- clean m-HfO$_2$($\bar{1}$11), surface O atom (bonded to 2 Hf, and to Al of the adsorbate; level with the adsorbate-free surface's top heavy atom) beside intact adsorbed AlCl3, coverage 0.76 per nm²: r²SCAN ΔSCF on r²SCAN+rVV10 geometries (remark: its lab check passed, but had no case like this) E$_B$(O 1s) (adsorbate-free surface E$_{vac}$ = 0, calibrated to one experimental line) 535.59 eV, E$_B$(O 1s) − E$_B$(substrate O 1s) 0.11 eV, initial-state contribution to the O 1s core-level shift relative to the substrate peak -0.41 eV, final-state term of ΔE$_B$(O 1s) relative to the substrate peak 0.52 eV
- fluorinated β-Ga2O3(010), with 11.6 F per nm², ligand transfer F* + TiCl4 → Cl* + TiFCl3, which hands Cl to a top Ga atom (originally bonded to 3 F and 2 O; already with 2 Cl in place of as many F), 1.37 nm² cell: HSE06-D3(BJ)//r²SCAN+rVV10 (remark: not checked against measurements; the ligand ends on another atom; the surface is metastable, as it has a lower form) reaction energy from the separated reactants to the separated products -0.60 eV
- product complex of the gas-phase protolysis Ta((CH3)3CN)(N(CH3)2)3 + CH3OH → Ta((CH3)3CN)(N(CH3)2)2(CH3O) + HN(CH3)2, singlet: r²SCAN-D4//ωB97X-D3(BJ) (remark: not checked against measurements) enthalpy change from the free reactants at 298 K -112.8 kJ mol⁻¹
- initially bare Pd(111), after adsorbing 7.6 O per nm², 0.79 nm² cell: r²SCAN+rVV10 (remark: a rebuilt layer, which a real surface needn't reach; its electronic state is in doubt; r2SCAN+rVV10's magnetism here may be an artefact; this method missed its lab check on level shifts) work function 6.11 eV, modification-induced work function change, ΔΦ 0.85 eV
- HfO$_2$ on (0001) GaN, O atom (bonded to 2 Hf at 1.90 to 1.94 Å with an angle of 142°; 0.8 Å from the defect's centre; 2.4 Å into the amorphous HfO2 from the interface at the Ga face (0001) of GaN) at an O vacancy (charge 0; 2.5 Å into the amorphous HfO2 from the interface at the Ga face (0001) of GaN) in a stack: HSE06 ΔSCF (remark: atoms' shifts narrowly missed their lab check; one small model of the interface; atoms move off their sites) O 1s binding energy shift with respect to the same atom without the defect -1.02 eV
- Si, Ga$_{\mathrm{Si}}$-Ni$_{\mathrm{i}}$ associate, charge 0, spin 1/2, about Cs symmetry, nucleus: Si with 1 Ni at 2.31 Å and 4 Si at 2.35 to 2.46 Å, 2.31 Å from the atom with the most spin: HSE06 hybrid DFT Voronoi spin population of the atom 0.071 electrons, PAW-sphere s spin population of the atom 0.002 electrons, atomic p spin population ρ$_p$ (PAW sphere) 0.033 electrons, integrated d spin density inside the atomic PAW sphere -0.002 electrons
- bixbyite In$_2$O$_3$, Mo$_{\mathrm{In}}$ defect, charge +2, spin 1/2, on the In site with 6 O at a mean 2.19 Å, about C2 symmetry, nucleus: In with 6 O at 2.17 to 2.22 Å, 5.12 Å from the atom with the most spin: HSE06 hybrid DFT (remark: the isotropic part lacks core polarization) ¹¹⁵In isotropic hyperfine constant 7.44 MHz, anisotropic ¹¹⁵In hyperfine interaction constant b (A∥ = a + 2b) 0.24 MHz
- tetragonal SrTiO$_3$, Mo$_{\mathrm{Ti}}$ defect, charge 0, spin 1, about C4h symmetry, nucleus: O with 2 Ti at 1.92 to 1.98 Å and 3 Sr at 2.75 to 2.77 Å, 4.37 Å from the atom with the most spin, mean of 8 alike: r²SCAN on HSE06 geometries (remark: some of the distortion may be the host's own) ¹⁷O quadrupole coupling constant -0.87 MHz, Voronoi spin population of the atom 0.003 electrons
- GaN, Sc$_{\mathrm{Ga}}$-V$_{\mathrm{N}}$ associate, charge -1, spin 1, about Cs symmetry, nucleus: Ga with 3 N at 1.99 to 2.01 Å, 2.89 Å from the atom with the most spin, mean of 2 alike: r²SCAN on HSE06 geometries (remark: the ground state is unsure) ⁶⁹Ga quadrupole coupling constant -12.3 MHz, Voronoi spin population of the atom 0.264 electrons
- bond scission of adsorbed CHC(O)CHCO that gives CC(O)CHCO* and H* on rhodium (100): RPBE//rev-vdW-DF2 (remark: not checked against measurements) ΔE of reaction with adsorbates at infinite separation -0.12 eV
- aqueous deprotonation step [TeO(HO$_2$)$_2$(OH)$_3$]⁻ → [TeO$_2$(HO$_2$)$_2$(OH)$_2$]²⁻ + H⁺, ligand, in any protonation state: peroxide: DLPNO-CCSD(T)/CBS//B3LYP-D4 plus ωB97M-V/SMD solvation with no outer waters and a literature proton hydration energy (remark: the same calculation in ωB97M-V/SMD missed its lab check; the method's mean absolute error on like measurements is 4.4 log units) −log₁₀ K$_a$ (T = 25 °C) 10.5
- a-SiO$_2$ (4.1 OH/nm²), band of the O-H stretch of hydrogen-bonded OH bonded to Si (the highest in wavenumber of 3 such; one mode per cell) at the reacting site after the step O-H* + SiMe3(OMe) → O-SiMe2(OMe)* + CH4, 1.5 nm² cell: rev-vdW-DF2 (remark: not checked against measurements; one small patch, and a learned potential made the glass; the product may have lower forms) infrared intensity per cell for polarization perpendicular to the surface 10 km/mol
- bare Pt(111), surface Pt atom (bonded to H and 9 Pt; level with the adsorbate-free surface's top heavy atom; one of 4 alike) beside reacted SiH3(NiPr2) (split into C6H14NSi (on Pt) and 3 × H (on Pt)), coverage 0.94 per nm²: PBEsol ΔSCF on r²SCAN+rVV10 geometries (remark: its lab check passed, but had no case like this; other products may be lower) Pt 4f7/2 binding energy (referenced to the Fermi level, calibrated to one measured line) 70.84 eV, E$_B$(Pt 4f7/2) − E$_B$(substrate Pt 4f7/2) -0.23 eV
- h-BN [P63/mmc], B on N's site next to C on N's site, at the measured lattice, charge 0, spin 1/2, about C1 symmetry, nucleus: B with 2 N at 1.43 to 1.45 Å and 1 C at 1.54 Å, 2.56 Å from the atom with the most spin: DD-PBE0 on HSE06 geometries isotropic component of the boron-11 hyperfine interaction 11.7 MHz, ¹¹B anisotropic hyperfine constant b (A∥ = a + 2b) 2.02 MHz, C$_Q$(¹¹B) 3.98 MHz, Voronoi spin population of the atom 0.024 electrons
- Cl elimination from adsorbed SiH$_3$Cl to adsorbed SiH$_3$ on Si-terminated CoSi$_2$(111) carrying 3.4 EtCp/nm², 1.49 nm² cell: RPBE//rev-vdW-DF2 (remark: not checked against measurements; the layer rearranges into a lower form than its reference; the surface itself rearranges; the layer has a lower arrangement that the search missed) ΔE of reaction with adsorbates at infinite separation -0.32 eV
- Si$_{0.5}$Ge$_{0.5}$(100) in which the dimer Si carries OH and the dimer Ge carries H, alternating sides along the row, band of the Si-O stretch of OH bonded to Si (mixed with the bend of OH bonded to Si; motion of the slab's own bonds; the lower in wavenumber of 2 such; 3 modes per cell) at the reacting site before the step O-H* + MoO2Cl2 → O-MoO2Cl* + HCl, 1.2 nm² cell: DFT (PBEsol) (remark: one random arrangement of the alloy) mean bond distance of the stretching bonds 1.670 angstrom
- amorphous mixed oxide of indium, gallium and zinc in the atomic proportions 3:1:2, O atom (bonded to 1 In, 1 Ga and 1 Zn; 2.11 Å from the defect) at interstitial H (charge +1; as a hydroxyl; nearest metals Zn at 2.4 Å, Zn at 2.5 Å, Zn at 2.7 Å, Zn at 2.8 Å and Ga at 3.1 Å): HSE06 on r²SCAN geometries (remark: such values missed their lab check; a learned potential made the glass) ¹⁷O quadrupolar coupling constant C_Q 4.59 MHz
- O adsorbed on Si-terminated Mo$_3$Si(110), the most weakly bound atom of an adsorbed layer of 10.3 O atoms/nm² (7 per cell), with the others left on the surface, most stable site: rev-vdW-DF2 Δz of O from the topmost clean-surface atoms (positive outward) 0.89 angstrom, O–Si NN distance 1.70 angstrom, O–Mo NN distance 2.10 angstrom, nearest-neighbor O–O distance between this atom and the rest of the layer 2.77 angstrom, q$_{Bader}$(O) -1.27 e
- gas-phase ion-pair formation e⁻ + Pt(CO)3(NMe3) → Pt(CO)3⁻ + NMe3⁺ + e⁻: ωB97M-V//ωB97X-D3(BJ) (remark: not checked against measurements) minimum energy thermochemically required for the reaction at 0 K 6.99 eV
- H$_2$F$_3$⁻-mediated Si–N bond scission in the SiCN model cluster Si(CH$_2$SiH$_3$)(OH)$_2$-NHSiH$_3$ in water, 3 further explicit waters, etchant at 1 mol/L, associative path: LC-ωPBE-D3(BJ)/SMD//B3LYP-D4 (remark: this method missed its lab check; the change with temperature is unreliable; ωB97M-V's Si-N barriers are far below those from measured etch rates) per-bond log10 TST rate (rate in s⁻¹) for 1 M etchant at T = 80 °C 2.0
- 5-fold site on the ScF$_3$(100) surface, ligand transfer F* + BBr3 → Br* + BFBr2, which hands Br to a top Sc atom (originally bonded to 5 F), 1.62 nm² cell: r²SCAN+rVV10 (remark: this method missed its lab check on barriers; a higher saddle may lie on the way; a lower path may exist; the saddle covers only a later part of the step; the saddle covers only part of the step) reverse barrier from the adsorbed products 0.95 eV
- C [#227], substitutional Ge on the C site at the interstitial-type Frank partial dislocation, Burgers vector 1/3⟨111⟩, line along ⟨110⟩, fault plane (111), core structure: 5/7 ring, with every atom fourfold, one defect per 10.1 Å of line: r2SCAN meta-GGA (remark: not checked against measurements) charge transition level ε(0/-1) at the dislocation core, relative to the bulk VBM 3.12 eV
- bare (111)-oriented Ir, band of the Ir-C stretch of CH3 bonded to Ir (one mode per cell) at the reacting site after the step GaMe3 → GaMe2* + Me*, 1.0 nm² cell: DFT (PBEsol) (remark: the product may have lower forms) mean bond distance of the stretching bonds 2.110 angstrom
- amorphous mixed oxide of indium, gallium and zinc in the atomic proportions 5:1:6, O atom (bonded to 2 In, 1 Ga and 1 Zn; to 3 In and 1 Zn without the defect; 3.62 Å from the defect) at interstitial H (charge +1; as a hydroxyl; nearest metals Ga at 2.4 Å, In at 2.6 Å, Zn at 2.9 Å, In at 3.1 Å and In at 3.2 Å): r2SCAN meta-GGA (remark: not checked against measurements; a learned potential made the glass; without the cell's charged background, about 0.2 eV higher per unit of positive charge; with the core hole its sign may differ) initial-state O 1s core-level shift (CLS) from the mean O binding energy in the defect-free film 0.10 eV, initial-state chemical shift of the O 1s XPS binding energy from the same atom's defect-free value 0.08 eV
- transition state for the gas-phase protolysis reaction Pt(CH$_3$O)Cl(CO)$_2$ + CH$_3$OH → Pt(CH$_3$O)$_2$(CO)$_2$ + HCl, singlet path, step 1 of 2: ωB97X-D3(BJ) imaginary frequency magnitude 56 cm-1, net Hirshfeld charge on the first reactant moiety -0.11 e
- amorphous In-Ga-Zn oxide (In:Ga:Zn = 2:3:1), In atom (bonded to 5 O; to 6 O without the defect; 3.01 Å from the defect) at interstitial H (charge -1; as a hydroxyl; nearest metals Ga at 2.3 Å, Ga at 2.4 Å, In at 2.7 Å, In at 2.8 Å and In at 3.0 Å): r2SCAN meta-GGA (remark: not checked against measurements; a learned potential made the glass; metals trap two of the electrons, and in HSE06 such forms are almost never as stable as charge +1; includes a lasting rearrangement of the glass; without the cell's charged background, about 0.2 eV higher per unit of positive charge; with the core hole its sign may differ) initial-state In 1s core-level shift (CLS) from the mean In binding energy in the defect-free film 0.43 eV, initial-state chemical shift of the In 1s XPS binding energy from the same atom's defect-free value 0.69 eV
- the aqueous oxidation of the In-As bond of In(OH)2(H2O)-AsH2 (a cluster model of InAs) by H2O2 with H3O⁺, 3 further explicit waters, etchant at 1 mol/L, its parts already together, multistep oxidation: LC-ωPBE-D3(BJ)/SMD//B3LYP-D4 (remark: this method missed its lab check; includes the metal's uptake of water; the metal may hold too few waters) Gibbs energy of the first transition state relative to the separated reactants, As-O forms and O-O breaks, 25 °C 67.3 kJ mol⁻¹, G$_{rel}$(TS2) at 25 °C (In–O bond making, isolated reactants = 0) -330.1 kJ mol⁻¹, Gibbs energy of the second intermediate relative to the separated reactants (with the bond whole and a new group other than water on the metal after the oxidant has split, 25 °C) -342.8 kJ/mol
- reaction RuCp2* → Ru(Cp)* + (Cp)* on Al/Ru-terminated RuAl(110): harmonic transition-state theory on rev-vdW-DF2 (remark: this method missed its lab check on barriers; the path may rise further; only an estimate, as no saddle converged) log10(k$_f$/s⁻¹) at 200 °C -6.2, log10(k$_f$/s⁻¹) at 300 °C -2.9, log10(k$_f$/s⁻¹) at 400 °C -0.7, log10 k$_b$ (s⁻¹ per site, unit coverages) at 300 °C -20.2, log10 of the reaction probability per incident gas molecule at 300 °C -11.9
- a-In-Zn-O (cation ratio In:Zn = 5:1), O atom (bonded to 3 In and 1 Zn; 3.35 Å from the defect) at an O vacancy (charge +2; the missing O was bonded to 4 In; nearest metals In at 2.1 Å, In at 2.4 Å, In at 2.6 Å, In at 3.1 Å and In at 3.1 Å): r2SCAN meta-GGA (remark: not checked against measurements; a learned potential made the glass; without the cell's charged background, about 0.2 eV higher per unit of positive charge; with the core hole its sign may differ) initial-state O 1s core-level shift (CLS) from the mean O binding energy in the defect-free film 0.11 eV, initial-state chemical shift of the O 1s XPS binding energy from the same atom's defect-free value 0.02 eV
- InAl$_3$As$_4$ [#215], Mg$_{\mathrm{i}}$ defect, an ordered alloy: r2SCAN meta-GGA (remark: the guest may have taken a host atom's site) Bader charge on Mg for defect charge state q = 0 1.58 e
- amorphous In-Ga oxide (In:Ga = 1:5), O atom (neighbours Ga at 1.80 Å (which has 4 O), Ga at 1.91 Å (6 O), Ga at 1.94 Å (6 O)), defect-free, quenched sample 2, 1 eV broadening, energy scale calibrated to ZnO's measured peak: r²SCAN with half a core hole (remark: such values missed their lab check; a learned potential made the glass) O K-edge XANES onset energy at σ = 0.25 Mb 533.09 eV, centroid energy of the O K-edge absorption spectrum between 528 and 548 eV 539.65 eV, O K-edge XAS peak position (1st of 2 peaks) 534.9 eV, O K-edge photoabsorption peak location (no. 2 of 2) 540.5 eV
- second transition state in the aqueous cleavage of the Ga-O bond of Ga(OH)2(H2O)-OIn(OH)2(H2O) (a cluster model of an oxide of In, Ga, Zn or Sn, such as IGZO or ITO) by oxalic acid, 3 further explicit waters, etchant at 1 mol/L, a path on which the metal first binds the new group; at this point: Ga-O breaks: B3LYP-D4/C-PCM Ga–O distance to the leaving group 2.883 angstrom, imaginary frequency magnitude 73 cm-1